Calculations on cleavage along a (111) plane doped with Sn at Ir sites in iridium [Fm-3m] (3.91 Sn per nm² or 1 per 4 primitive cells of the plane, neutral cell, cut between atomic planes 2.22 Å apart) with r2SCAN+rVV10 on r2SCAN geometries (remark: not checked against measurements) yield a change in unrelaxed cleavage energy per Sn atom with respect to the pristine crystal of -1.28 eV, a maximum traction under rigid separation (estimated at the r2SCAN peak-traction opening) of 38.2 GPa and a peak traction change Δσ_max/σ_max,0 relative to the pure crystal (estimated at the r²SCAN peak opening) of -15.3 %.